| crystal | symmetry | case | functional | remark | mean electron mass [m_e] | lab value |
|---|---|---|---|---|---|---|
| PbBi2SnO6 | R32, No. 155 | at 6 GPa | GGA-PBE | doubtful | 1.33 | - |
| LuYAl2O6 | P4/mmm, No. 123 | - | r²SCAN | - | 0.47 | - |
| InYO3 | P3m1 | - | WC | - | 0.30 | - |
| SnC2O6 | C2, No. 5 | - | GGA-PBEsol | - | 0.66 | - |
| Li4NCl | R-3m, No. 166 | -3% biaxial strain in the (0001) plane | LDA | - | 0.41 | - |
| cubic barium zirconate | - | -1.6% uniaxial strain along [110] | GGA-PBEsol | - | 0.46 | - |
| ordered Hf0.5Zr0.5O2 | P-4m2, No. 115 | - | revTPSS | - | 0.83 | - |
| GaBS2 | P-6m2, No. 187 | - | GLLB-SC | - | 0.56 | - |
| indium monotelluride (InTe) | P-6m2, No. 187 | -1.5% biaxial strain in the (0001) plane | r²SCAN | - | 0.34 | unstrained InTe (tetragonal, I4/mcm): electron mass = 0.09 m_e |
| As2O2BrI | P4mm, No. 99 | - | PBE+D3(BJ) | - | 0.27 | - |
| InAl5Sb6 | P31m | +2.4% biaxial strain in the (10-10) plane, other dimensions held | AM05 | - | 0.05 | - |
| defect chalcopyrite zinc gallium selenide | I-4, No. 82 | +3% biaxial strain in the (001) plane, other dimensions held | GGA-PBE | - | 0.13 | - |
| YInN2 | P-3m1, No. 164 | - | GGA-PBEsol | - | 0.30 | - |
| Ge4SSeTe2 | - | sheet, +3% biaxial strain in its plane | GGA-PBE | - | 0.26 | - |
| boron nitride (BN) | Fmm2, No. 42 | - | GFN1-xTB (tight binding) | - | 0.95 | - |
| Al3Ga2PAs4 | R3m | - | PBE+D3(BJ) | - | 0.08 | - |
| Mg2Zn2S3Se | Amm2 | +1% biaxial strain in the (100) plane | PW91 | - | 0.19 | - |
| Ga8Se7S | P3m1 | -2.4% biaxial strain in the (0001) plane | PBE+D3(BJ) | - | 0.51 | - |
| CuTaS3 | Pnma, No. 62 | +2% biaxial strain in the (001) plane, other dimensions held | optB88-vdW | - | 1.11 | - |
| RbKH4N2 | Pm, No. 6 | +0.75% uniaxial strain along [100] | PBE+D3(BJ) | - | 0.41 | - |
| LiYTe2 | R-3m, No. 166 | - | PW91 | - | 0.37 | - |
| barium magnesium niobate (Ba3MgNb2O9) | P-3m1, No. 164 | at 7.5 GPa | r²SCAN | - | 0.75 | - |
| ordered GaSe0.5S0.5 | P63mc, No. 186 | - | PBE+D3 | - | 0.15 | - |
| ilmenite-type ZnSnO3 | R-3 | +2% biaxial strain in the (0001) plane | LDA | - | 0.16 | - |